{"compound": "CRh3Y(1 1 1) surface", "space_group": "Pm-3m, #221", "system": "terminated by a half layer of C, with YRh3 beneath", "method": "r²SCAN", "E_vac − E_F [eV]": 4.45}
{"compound": "Sr3Ru2O7", "space_group": "Ccce", "system": "(110) surface, ending in O (out of SrO2) over SrO (out of SrO2) and O", "method": "r²SCAN", "E_vac − E_F [eV]": 3.67}
{"compound": "B2 IrY(1 1 1) surface", "system": "terminated by a half layer of Ir, with Y beneath", "method": "r²SCAN", "E_vac − E_F [eV]": 3.30}
{"compound": "Au2HfAl", "space_group": "Fm-3m", "system": "(100) surface, ending in half a plane of Au over HfAl", "method": "r²SCAN", "E_vac − E_F [eV]": 4.71}
{"compound": "NbN", "space_group": "I41md", "system": "(103) surface, ending in N over NbN", "observed": "NbN (phase not stated): work function = 3.92 eV", "method": "r²SCAN", "E_vac − E_F [eV]": 3.96}
{"compound": "Zr2Fe3Si", "space_group": "P63/mmc", "system": "(0001) surface, ending in half a plane of Si over Zr", "method": "r²SCAN", "E_vac − E_F [eV]": 3.55}
{"compound": "P4PdSi3(1 1 0) surface", "space_group": "I-42m, #121", "system": "Si2P2-terminated, with PdSiP2 beneath", "method": "r²SCAN", "E_vac − E_F [eV]": 4.57}
{"compound": "AgNdPb(10-12) surface", "space_group": "P63mc, #186", "system": "Ag-terminated, with Pb and 2 Nd beneath", "method": "r²SCAN", "E_vac − E_F [eV]": 3.57}
{"compound": "NNi3(0001) surface", "space_group": "P6322, #182", "system": "terminated by a half layer of N, with 3 Ni beneath", "method": "r²SCAN", "E_vac − E_F [eV]": 5.40}
{"compound": "wilkmanite (Ni3Se4)", "space_group": "C2/m", "system": "(20-1) surface, ending in Ni over Se", "method": "r²SCAN", "E_vac − E_F [eV]": 5.30}
{"compound": "CdIn4SSb4(10-11) surface", "space_group": "R3m, #160", "system": "terminated by a half layer of Sb, with In and Sb beneath", "method": "r2SCAN+rVV10", "E_vac − E_F [eV]": 4.19}
{"compound": "Au3Ca3In(1 0 1) surface", "space_group": "Pnma, #62", "system": "terminated by 2 Au, with Au beneath", "method": "r²SCAN", "E_vac − E_F [eV]": 3.45}